Calculated properties

Q: What does r2SCAN+rVV10 give for a vacuum-separated HfO2 (100) slab containing 6 cation planes and constructed from the non-centrosymmetric orthorhombic structure (space group Pca2_1) (polar axis: c, surface substitution: one O by 2 F, substitutions per face: 1, cell area: 25 Å²) (remark: not checked against measurements; the bare film is only metastable)?
A: The energy change from the bare film (per O replaced by 2 F, taking up HF and giving off H2O, negative if favorable) is -2.808 eV and the change in ionisation energy from the bare film (from the bulk band edge, mean of both faces) is 0.26 eV.

Q: What does PBEsol on r2SCAN+rVV10 geometries give for a free-standing (010) film of 6 cation layers cut from antipolar orthorhombic (Pbca) Hf0.5Zr0.5O2 (indexed on a 10.0 × 5.2 × 5.1 Å cell, Hf and Zr in alternate planes, with 5 H2O taken up on each face per 51 Å² cell) (remark: the same calculation in r2SCAN+rVV10 missed its lab check; the bare film is only metastable)?
A: The energy change from the bare film (per H2O taken up, negative if favorable) is -1.270 eV.